Calculated properties

| crystal | space group | case | functional | result |
|---|---|---|---|---|
| HfNb7C6Si2 | P3m1 | - | r2SCAN | density of states within about 0.4 eV of the Fermi level 0.390 states/eV per atom |
| Ba2IrAgC | No. 123 | - | r2SCAN | density of states within about 0.4 eV of the Fermi level 0.427 states/eV per atom |
| MgNi2 | No. 227 | point defect Co_Ni, 1-in-16 replacement | AM05 | density of states within about 0.4 eV of the Fermi level 0.912 states/eV per atom; spin polarisation near the Fermi level -8.10 %; largest spin moment on one atom 1.084 μB |
| ordered Hf0.125Zr0.375Ti0.5N | No. 160 | vanadium dopant on a Ti site (site 3 of 4), doped with 25% vanadium | HSE06 | density of states within about 0.4 eV of the Fermi level 0.332 states/eV per atom |
| Zn3Ga5 | No. 166 | point defect Cd_Zn, 1-in-12 replacement | PBEsol | density of states within about 0.4 eV of the Fermi level 0.361 states/eV per atom |
| Mg3YLu3Co2 | No. 6 | - | HSE06 | density of states within about 0.4 eV of the Fermi level 0.542 states/eV per atom; energy of mixing from Mg3Y4Co2 and Mg3Lu4Co2 in the P2/m structure 2.970 meV/atom |
| Sc3ZrGa12 | P4/mmm | neutral Ga vacancy (site 3 of 5), 32-atom cell | PBEsol | density of states within about 0.4 eV of the Fermi level 0.362 states/eV per atom |
| TiV2MoN4 | P3m1 | W substituting for Mo, 1 in 4 | r²SCAN+SOC | density of states within about 0.4 eV of the Fermi level 0.398 states/eV per atom |